Calculated properties

Within a learned potential, HfTi2Os3 in P4/mmm (pair: Hf Ti) is found to have a lowest two-atom swap energy from a machine-learned potential (MLIP-relaxed cells, no DFT relaxation) of 0.12 eV and a lowest alternative site-ordering energy with the crystal as zero, by MLIP on cells optimised with the MLIP and not DFT (smallest cells, or any cell when clearly below zero) of 9 meV atom⁻¹.
Within a learned potential, Bi$_2$Hf$_3$ReZr$_3$ in P-62m, hexagonal (pair: Hf Zr) is found to have a lowest two-atom swap energy from a machine-learned potential (MLIP-relaxed cells, no DFT relaxation) of 0.17 eV and a lowest alternative site-ordering energy with the crystal as zero, by MLIP on cells optimised with the MLIP and not DFT (smallest cells, or any cell when clearly below zero) of 20 meV atom⁻¹.
Within a learned potential, RuRhSb2 in P21/m (pair: Rh Ru) is found to have a lowest two-atom swap energy from a machine-learned potential (MLIP-relaxed cells, no DFT relaxation) of -0.07 eV and a lowest alternative site-ordering energy with the crystal as zero, by MLIP on cells optimised with the MLIP and not DFT (smallest cells, or any cell when clearly below zero) of -12 meV atom⁻¹.
KBaNb2N4 in P4mm (pair: Ba K) was studied in a learned potential, where its lowest two-atom swap energy from a machine-learned potential (MLIP-relaxed cells, no DFT relaxation) equals -0.09 eV and its lowest alternative site-ordering energy with the crystal as zero, by MLIP on cells optimised with the MLIP and not DFT (smallest cells, or any cell when clearly below zero) equals -14 meV atom⁻¹.
Within a learned potential, GaInLa$_6$ in P4/mmm, tetragonal (pair: Ga In) is found to have a lowest two-atom swap energy from a machine-learned potential (MLIP-relaxed cells, no DFT relaxation) of 0.01 eV and a lowest alternative site-ordering energy with the crystal as zero, by MLIP on cells optimised with the MLIP and not DFT (smallest cells, or any cell when clearly below zero) of 0.0 meV atom⁻¹.
Within a learned potential, LuOsPtSc in F-43m, cubic (pair: Os Pt) is found to have a lowest two-atom swap energy from a machine-learned potential (MLIP-relaxed cells, no DFT relaxation) of -0.17 eV and a lowest alternative site-ordering energy with the crystal as zero, by MLIP on cells optimised with the MLIP and not DFT (smallest cells, or any cell when clearly below zero) of -45 meV atom⁻¹.
Rh$_3$Tc in R-3m, rhombohedral was studied in a learned potential, where its lowest two-atom swap energy from a machine-learned potential (MLIP-relaxed cells, no DFT relaxation) equals -0.17 eV and its lowest alternative site-ordering energy with the crystal as zero, by MLIP on cells optimised with the MLIP and not DFT (smallest cells, or any cell when clearly below zero) equals 10 meV atom⁻¹.